First-principles data

## orthorhombic Hf₂Zr₁₀AlGaSb₄ (Imm2, orthorhombic)
r2SCAN+D3(BJ)-ATM results
density of states within about 0.4 eV of the Fermi energy: 0.406 states/eV per atom

## tetragonal CoPtO₄ (I4₁md, tetragonal), Al(Co) center, site fraction 1/4
DFT-r2SCAN results
density of states within about 0.4 eV of the Fermi energy: 0.404 states/eV per atom

## orthorhombic Pd₄NiCuSn₂ (Pmmm, orthorhombic), Pt(Pd) center (site 1 of 3), 12.5% Pt doping
MVS results
density of states within about 0.4 eV of the Fermi energy: 0.366 states/eV per atom

## tetragonal SrMgZnGa₂ (I4̄m2, tetragonal)
DFT-HSE06 results
density of states within about 0.4 eV of the Fermi energy: 0.357 states/eV per atom
G_Hill: 33.88 GPa
VRH Young's modulus: 81.98 GPa
C11: 92.59 GPa
C12: 14.80 GPa
C13: 30.74 GPa